First-principles data

We ran rev-vdW-DF2 on the reaction SiBr2Cl2* → SiBrCl2* + Br* on Si-terminated C54-TiSi2(111) (remark: this method missed its lab check) and found that its E<sub>TS</sub> − E<sub>IS</sub>, with the adsorbed reactant as initial state is 0.40 eV and its saddle-point energy with respect to the gaseous reactant is -0.05 eV.
We ran LC-ωPBE-D3(BJ)/SMD//B3LYP-D4 on Si–N bond cleavage by aqueous HF<sub>2</sub>⁻ in the silicon nitride cluster model Si(NH<sub>2</sub>)(OH)<sub>2</sub>-NH<sub>2</sub> (plus 3 explicit H2O, etchant conc. 1 M, proceeding associatively) (remark: this method missed its lab check; ωB97M-V's Si-N barriers are far below those from measured etch rates) and found that its Gibbs free energy barrier at 25 °C (largest rise from the reactants or any preceding minimum) is 41.3 kJ mol⁻¹ and its log10(k<sub>Eyring</sub>/s⁻¹) per bond at 25 °C with 1 mol/L etchant is 5.6.
When the dissociation of adsorbed HCOOH into adsorbed CHOH and O on Br-precovered Mo(110) (5.3 Br atoms per nm²) (surface cell area 1.12 nm²) is calculated with RPBE//rev-vdW-DF2 (remark: the layer rearranges into a higher form than its reference, and a lower one may exist; an adsorbed state may be short-lived; the barrier may be too high, as the path starts above the reactants' lowest state), the reverse activation barrier from the separately adsorbed products is 1.14 eV.
When one HF molecule in organosilicate glass (SiCOH) with CH2 as a quarter of its bridges (modelled as Si32C16O48H32) (at one cell's lowest site, centred 2.38 Å from the nearest atom of the undisturbed glass, closest contact H to O 1.61 Å) is calculated with r2SCAN+rVV10 (remark: not checked against measurements; the glass is a bond-switching model), the gas insertion energy E<sub>ins</sub> (w.r.t. the free gas, negative for binding) is -0.59 eV and the ZPE term in the dissolution energy is 0.08 eV.
We ran HSE06 on the H–H complex (H<sub>i</sub>–H<sub>i</sub>) in monoclinic HfO<sub>2</sub> (charge -1, spin 1/2, about Ci symmetry, nucleus: Hf with 7 O at 2.05 to 2.25 Å, 4.62 Å from the atom with the most spin, mean of 2 alike) (remark: hardly checked against measurements for such a metal; this charge is never the stable one; the orbital term is left out, and may be large; the isotropic part lacks core polarization) and found that its ¹⁷⁷Hf Fermi contact hyperfine interaction is 9.47 MHz and its dipolar ¹⁷⁷Hf hyperfine coupling constant T (A∥ = a<sub>iso</sub> + 2T) is -0.28 MHz.
We ran r2SCAN on an O atom (bonded to 1 In, 1 Ga and 2 Zn; 2.41 Å from the defect) at interstitial H (charge -1; as H on metal; nearest metals Ga at 1.7 Å, In at 1.9 Å, Zn at 2.2 Å, Ga at 3.0 Å and In at 3.4 Å) in amorphous indium gallium zinc oxide with an atomic ratio of In:Ga:Zn = 3:1:2 (remark: not checked against measurements; a learned potential made the glass; the structure isn't a minimum in HSE06; usually not the lowest form at this charge; without the cell's charged background, about 0.2 eV higher per unit of positive charge; with the core hole its sign may differ) and found that its O 1s binding energy shift in the initial-state approximation, relative to the O mean in the pristine film is 0.39 eV and its initial-state contribution to the O 1s binding energy shift, referenced to the same atom with no defect present is -0.12 eV.
When an O atom (bonded to 3 In and 1 Ga at 2.09 to 2.13 Å) in amorphous InGaO_x (In/Ga = 3/1) (defect-free, melt-quenched sample 1) is calculated with r2SCAN (remark: such values missed their lab check; a learned potential made the glass), the ¹⁷O quadrupole coupling constant (C_Q) is 1.71 MHz and the electric field gradient asymmetry parameter is 0.45.
We ran r2SCAN+rVV10 on antipolar orthorhombic (Pbca) ZrO2 with Al on 12.5% of the cation sites and Ta on 12.5% of the cation sites (stress-free, one quasi-random Zr24Al4Ta4O64 cell) and found that its effective coordination number of O is 3.3 and its mean bond length at O sites is 2.099 Å.
When the band of the umbrella of SiH3 bonded to Si (one mode per cell) at the reacting site after the step Si2H6(g) → Si2H5* + H* (at two bonded surface atoms (bare Ge and bare Ge)) on Si(110) with adsorbed H covering the rest of the surface (cell area 1.3 nm²) is calculated with PBEsol (remark: not checked against measurements; the product may have lower forms), the IR intensity per cell with the field normal to the surface is 27 km/mol.
We ran r2SCAN on the L12 Al3Sc(111) / 3 atomic planes of N-terminated rock-salt TiN(111) / L12 Al3Sc(111) junction (in bottom-up order, commensurate supercell of 1:4:1 surface cells, at most 2.3% strain, no twist between close-packed rows, electrodes mutually aligned) (remark: an idealized interface) and found that its Al<sub>3</sub>Sc/TiN interfacial spacing (Al<sub>3</sub>Sc underneath) is 1.15 Å, its minimum Al-N distance at the interface between the lower Al<sub>3</sub>Sc and the TiN is 1.99 Å, its minimum Al-Ti distance at the interface between the lower Al<sub>3</sub>Sc and the TiN is 2.92 Å, its minimum Sc-N distance at the interface between the lower Al<sub>3</sub>Sc and the TiN is 2.18 Å and its minimum Sc-Ti distance at the interface between the lower Al<sub>3</sub>Sc and the TiN is 3.04 Å.
When Cu on Ga's site in free-standing monolayer GaS is calculated with r2SCAN+rVV10 + spin-orbit coupling (remark: such values missed their lab check), the charge-state transition level (+1/+2) referenced to the VBM is -0.95 eV, the charge-state transition level (+1/+2) under the CBM is 3.76 eV, the vacuum-referenced (+2/+1) charge transition level is -7.45 eV, the charge-state transition level (0/+1) referenced to the VBM is -0.32 eV, the charge-state transition level (0/+1) under the CBM is 3.12 eV and the vacuum-referenced (+1/0) charge transition level is -6.81 eV.
When the reaction Ru(acac)2(CO)2 → Ru(acac)(CO)2* + acac* (Ru(acac)2(CO)2 = bis(acetylacetonato)dicarbonylruthenium) on native oxide of tungsten, modeled as amorphous WO<sub>3</sub> with 4.1 OH per nm² (1.46 nm² supercell) is calculated with rev-vdW-DF2//r2SCAN+rVV10 (remark: r2SCAN+rVV10 missed its lab check on barriers; one patch of a glass that a learned potential made), the transition-state energy relative to the adsorbed state is 2.32 eV and the transition-state energy referenced to the reactants at infinite separation is 1.27 eV.
We ran r2SCAN on wurtzite AlN with Lu on 16.7% of the cation sites ((0001) film at 0% biaxial strain, one quasi-random Al40Lu8N48 cell) (remark: the same calculation in r2SCAN+rVV10 missed its lab check) and found that its piezoelectric coupling coefficient k<sub>t</sub>^2 is 10.5 %.
We ran PBE0-D3(BJ)//ωB97X-D3(BJ) on the gas-phase ion-pair formation e⁻ + AgCl(PMe3) → Ag(PMe3)⁺ + Cl⁻ + e⁻ (remark: not checked against measurements) and found that its thermochemical reaction threshold ΔE(0 K) is 6.09 eV.
When the formation of SiClN(C(CH<sub>3</sub>)(NCH(CH<sub>3</sub>)<sub>2</sub>))(CH(CH<sub>3</sub>)<sub>2</sub>) and atomic chlorine from SiCl<sub>2</sub>N(C(CH<sub>3</sub>)(NCH(CH<sub>3</sub>)<sub>2</sub>))(CH(CH<sub>3</sub>)<sub>2</sub>) on Ni-terminated δ-Ni<sub>2</sub>Si(100) (all species adsorbed, axes b < a < c) is calculated with RPBE//rev-vdW-DF2 (remark: the barrier may be too low, as DFT didn't follow the whole path), the E<sub>TS</sub> − E<sub>IS</sub>, with the adsorbed reactant as initial state is 0.23 eV.
We ran transition-state theory on optB88-vdW//r2SCAN+rVV10 on AlCl3 adsorbed on a full inhibitor layer of aniline (bound by aniline → C6H6N* + ½ H2; 1.9 per nm²), less one molecule per cell, on clean ruthenium (0001) surface (1.57 nm² periodic slab, gas held at 10 Pa) (remark: not checked against measurements; with estimated vibrations) and found that its common logarithm of the fraction of sites occupied by the intact molecule at equilibrium at 250 °C, disregarding reactions is 0.0.
When the surface reaction IrF<sub>6</sub>(ads) + B(ads) → IrF<sub>5</sub>(ads) + BF(ads) on Ir(211) is calculated with harmonic transition-state theory on RPBE//rev-vdW-DF2, the log₁₀(k<sub>1</sub>/s⁻¹), forward step, per site with θ = 1 for each adsorbed reactant, T = 200 °C is 3.8, the log₁₀(k<sub>1</sub>/s⁻¹), forward step, per site with θ = 1 for each adsorbed reactant, T = 300 °C is 5.3, the log₁₀(k<sub>1</sub>/s⁻¹), forward step, per site with θ = 1 for each adsorbed reactant, T = 400 °C is 6.4 and the log10 of the reverse rate constant in s⁻¹ at 300 °C, per site at unit coverages is -13.0.
We ran B2GP-PLYP-D3(BJ)//ωB97X-D3(BJ) on the gas-phase dissociation NMe2Pr → (CH3)2NCHCH2CH3 + H (parent molecule: N,N-dimethylpropylamine) (remark: not checked against measurements) and found that its ΔE<sub>diss</sub>(0 K) is 3.80 eV.
We ran r2SCAN on an O atom (bonded to 2 Ga and 1 Zn; 3.51 Å from the defect) at interstitial H (charge +1; as a hydroxyl; nearest metals Ga at 2.4 Å, Zn at 2.5 Å, Ga at 2.9 Å, In at 3.0 Å and In at 3.0 Å) in amorphous indium gallium zinc oxide with an atomic ratio of In:Ga:Zn = 1:3:2 (remark: not checked against measurements; a learned potential made the glass; without the cell's charged background, about 0.2 eV higher per unit of positive charge; with the core hole its sign may differ) and found that its O 1s binding energy shift in the initial-state approximation, relative to the O mean in the pristine film is 0.22 eV and its initial-state contribution to the O 1s binding energy shift, referenced to the same atom with no defect present is 0.05 eV.
When monoclinic (P21/c) ZrO<sub>2</sub> with Y on 3.12% and Ga on 3.12% of cation sites and compensating vacancies on 1.56% of O sites (0 GPa, Zr<sub>30</sub>YGaO<sub>63</sub> quasirandom supercell, single configuration) is calculated with r2SCAN+rVV10, the Q<sub>Bader</sub>(Y), mean is 2.24 e, the Q<sub>Bader</sub>(Zr), mean is 2.68 e, the Q<sub>Bader</sub>(Ga), mean is 1.99 e and the Q<sub>Bader</sub>(O), mean is -1.34 e.
We ran LAK on r2SCAN geometries on a Ga atom (bonded to 4 O; 2.46 Å from the defect) at interstitial H (charge -1; as H on metal; nearest metals Zn at 1.7 Å, Zn at 1.8 Å, Ga at 2.5 Å, Zn at 3.1 Å and Ga at 3.3 Å) in amorphous GaZnO_x (Ga/Zn = 1/1) (remark: such values missed their lab check; a learned potential made the glass; usually not the lowest form at this charge) and found that its nuclear quadrupole coupling constant C_Q of ⁷¹Ga is 11.4 MHz.
We ran r2SCAN on an O atom (bonded to 4 In; 2.85 Å from the defect) at interstitial H (charge -1; as H on metal; nearest metals Ga at 1.6 Å, Zn at 1.7 Å, In at 3.3 Å, Ga at 3.4 Å and In at 3.4 Å) in reduced-density amorphous InGaZnO<sub>4</sub> (ρ = 5.24 g cm⁻³) (remark: such values missed their lab check; a learned potential made the glass; usually not the lowest form at this charge) and found that its ¹⁷O quadrupole coupling constant (C_Q) is 2.02 MHz and its electric field gradient asymmetry parameter is 0.79.
We ran r2SCAN+rVV10 on a single Cu adatom on freestanding graphene with one C vacancy, lattice expanded 4% in both in-plane directions (remark: not checked against measurements; leaving the opening costs more) and found that its cross-layer diffusion barrier starting at the landing site is 0.53 eV.
When *CHNH → *HCN + *H on NiSi<sub>2</sub>(111) (Si-terminated) is calculated with harmonic transition-state theory on rev-vdW-DF2 (remark: this method missed its lab check on barriers), the base-10 logarithm of the forward reaction rate constant in s⁻¹ at 200 °C is -1.6, the base-10 logarithm of the forward reaction rate constant in s⁻¹ at 300 °C is 0.9, the base-10 logarithm of the forward reaction rate constant in s⁻¹ at 400 °C is 2.7 and the log10 of the reverse rate constant in s⁻¹ at 300 °C, per site at unit coverages is 3.1.
When the reaction O-H* + TaCl5 → O-TaCl4* + HCl on amorphous SiO<sub>2</sub> with 4.1×10¹⁴ OH/cm² (1.45 nm² periodic slab, gas held at 10 Pa) is calculated with transition-state theory on HSE06-D3(BJ)//r2SCAN+rVV10 (remark: r2SCAN+rVV10 missed its lab check on sticking probabilities; a lower path may exist; one patch of a glass that a learned potential made; the saddle may be that of another motion; the slab has a lower form), the Arrhenius activation energy for reaction from the adsorbed state (250 °C) is 0.73 eV, the log10[k(250 °C)/s⁻¹] for the adsorbed precursor state reacting is 8.1, the decadic logarithm of the reverse reaction rate constant, k in s⁻¹, at 250 °C is 7.0 and the log10 of the reactive uptake coefficient at 250 °C is 0.0.
We ran HSE06 ΔSCF on r2SCAN geometries on a Zn atom (with a share of the trapped electrons; neighbours O at 1.94, 2.03 and 2.13 Å; nearest metal Zn at 2.40 Å; 3.83 Å from the defect) at an O vacancy holding one H (charge -1; as H on metal; the missing O was bonded to 2 In and 2 Zn; nearest metals Zn at 1.8 Å, In at 2.0 Å, In at 2.3 Å, Zn at 2.4 Å and Zn at 3.3 Å) in amorphous InZnO_x (In/Zn = 1/3) (remark: not checked against measurements; a learned potential made the glass; it may ionize in a larger cell; metals trap two of the electrons, and in HSE06 such forms are almost never as stable as charge +1; without the cell's charged background, about 0.2 eV higher per unit of positive charge) and found that its ΔBE(Zn 2p) relative to the Zn mean in the defect-free film is -0.44 eV.
When the product complex of the gas-phase ligand exchange GaF3 + AlI3 → GaF2I + AlFI2 (singlet) is calculated with ωB97M-V//ωB97X-D3(BJ) (remark: not checked against measurements), the ΔH(298 K) relative to separated reactants is -267.7 kJ mol⁻¹.
We ran detailed balance with unit sticking on r2SCAN+rVV10//rev-vdW-DF2 on HCl adsorbed on Ni/Si-terminated NiSi(010) (axes b < a < c) (remark: the same calculation in rev-vdW-DF2 missed its lab check on binding energies) and found that its log₁₀ of the desorption rate coefficient in s⁻¹ at 200 °C is 11.2, its log₁₀ of the desorption rate coefficient in s⁻¹ at 300 °C is 11.6 and its log₁₀ of the desorption rate coefficient in s⁻¹ at 400 °C is 11.9.
We ran ωB97M-V/C-PCM//B3LYP-D4 on hydrolytic Si–N scission by liquid H2O in a Si(OH)<sub>3</sub>-NHSiH<sub>3</sub> cluster representing silicon nitride (+3 explicit H2O, pure H2O, associative) (remark: this method missed its lab check; the change with temperature is unreliable; ωB97M-V's Si-N barriers are far below those from measured etch rates) and found that its decadic logarithm of the Eyring–Polanyi rate per bond in s⁻¹ at 80 °C in neat water is -1.7 and its decadic logarithm of the Eyring–Polanyi rate per bond in s⁻¹ at 160 °C in neat water is -0.7.
We ran DLPNO-CCSD(T)/CBS//B3LYP-D4 plus ωB97M-V/SMD solvation with no outer waters on the complexation reaction [Si(OH)<sub>4</sub>] + C<sub>2</sub>H<sub>6</sub>O<sub>2</sub> ⇌ [Si(C<sub>2</sub>H<sub>5</sub>O<sub>2</sub>)(OH)<sub>3</sub>] + H<sub>2</sub>O in aqueous medium (ligand, in any protonation state: ethylene glycol) (remark: not checked against measurements, and ωB97M-V/SMD's mean absolute error on binding constants is 8.1 log units) and found that its log10 equilibrium constant (25 °C) is -1.6.
We ran scalar-relativistic r2SCAN on an isolated neutral Ca–Hg atom pair (projectile: Ca, target: Hg at rest, energy: lab frame, scattering: classical, potential: repulsive part, state: lowest found) (remark: not checked against measurements) and found that its nuclear stopping cross section at 120 eV is 155 eV Å², its nuclear stopping cross section at 360 eV is 285 eV Å², its nuclear stopping cross section at 1200 eV is 522 eV Å² and its nuclear stopping cross section at 3599 eV is 822 eV Å².
When gaseous Zn(iPr-fmd)2 (iPr-fmd: N,N'-diisopropylformamidinato) is calculated with PBE0-D3(BJ), the dipole moment μ is 0.00 D, the HOMO level is -5.64 eV, the calculated E<sub>gap</sub> (HOMO-LUMO) is 5.45 eV, the ZPE correction to the electronic energy is 1133.2 kJ mol⁻¹, the absolute entropy at 298 K (standard state) is 697 J/(mol K) and the harmonic vibrational frequency of the most intense IR band is 1638 cm⁻¹.